DFT results

Q: What does LDA give for monoclinic Fe3NiAu4 (P2/m, No. 10) (remark: doubtful: the cell and its end members may not have kept one structure)?
A: The energy of mixing from Fe3Ni5 and Fe3Au5 in the P2/m structure is 7.386 meV/atom.